{"compound": "In2GaAsP2", "space_group": "Cc", "method": "HSEsol", "calculated band gap [eV]": 1.2}
{"compound": "Al2ClF5", "space_group": "I4/mmm", "method": "r2SCAN meta-GGA", "calculated band gap [eV]": 5.6}
{"compound": "CoCu (11-20)", "space_group": "P-6m2", "system": "3.7 Å film", "method": "PW91", "calculated band gap [eV]": 0.0}
{"compound": "Hf2ZrTiO8", "space_group": "I-4", "method": "revPBE", "calculated band gap [eV]": 3.4}